Calculated properties

LuZnSn2 in P4/nmm, No. 129 by r2SCAN => net magnetic moment 0.0 μB/atom
NpTc2 in I41/amd, No. 141 by r2SCAN => formation energy -0.1 eV/atom
KOsO3 in R-3, No. 148 by r²SCAN+rVV10 => density 6.30 g/cm³, cohesive energy 5.04 eV/atom
SrTiF6 (strontium fluorotitanate) in R-3m, No. 166 by PBE0 => calculated least direct gap 7.62 eV, density 3.93 g/cm³, energy above competing phases 44 meV/atom
CuFeCl4 in Cmcm, No. 63 by r²SCAN+rVV10 => splitting of the conduction edge between the spins 0.00 eV
Cs2CoMn2Te4 in P4222 by r²SCAN+rVV10 => net magnetic moment 0.0 μB/atom
FeCo2Ge6 in P-3m1, No. 164 by r2SCAN => volume 15 Å³/atom
MnTcBr6 in P312 by r²SCAN+U => largest atomic moment 4.52 μB, magnetisation 0.00 T, lead of parallel spins over the best other order -14 meV per magnetic atom
MoCo2B4 in Immm by r2SCAN => density 7.53 g/cm³, energy above competing phases 12 meV/atom, cohesive energy 6.04 eV/atom, states at Fermi level 0.26 per eV per atom
NaCrZrF7 in Cmcm, No. 63 by r²SCAN+U => formation energy -3.4 eV/atom
Pr4Lu2O9 in C2/m, No. 12 by r2SCAN (remark: 4f levels left out) => calculated least direct gap 4.04 eV
Zr4As3 in I-43d, No. 220 by r2SCAN => volume 19 Å³/atom
ReN2 (rhenium dinitride) in P21/c, No. 14 by r2SCAN => density 11.01 g/cm³, energy above competing phases 898 meV/atom, states at Fermi level 0.19 per eV per atom
KMg2InCl6 in Pmn21 by r2SCAN => net magnetic moment 0.0 μB/atom
TiFeSi in P-62m, No. 189 by r2SCAN => shear modulus 100 GPa, Young's modulus 248 GPa
K2PdBr6 in Fm-3m by rev-vdW-DF2 => volume 30 Å³/atom